Computed values

HSE run on beta-TaNO (space group P21/c), at 5 GPa finished: first-shell Ta bond distance (max.) = 2.141 angstrom, relative volume change = -1.599 %
r²SCAN run on ordered Ta0.5Nb0.5Pd3 (space group P21/m), under an applied pressure of 4 GPa finished: first-shell Ta bond distance (max.) = 2.810 angstrom, relative volume change = -1.715 %
r²SCAN+D3(BJ) run on ordered TaTe1.75S0.25 (space group Pm), +3% (001) biaxial strain finished: first-shell Ta bond distance (max.) = 2.847 angstrom, ε_⊥ (normal to the (001) plane) = -1.838 %
r²SCAN run on lanthanum tantalate (LaTaO4) (space group Cmc21), -3% strain applied along the [100] axis finished: first-shell Ta bond distance (max.) = 2.153 angstrom, average strain perpendicular to the loading direction = 1.101 %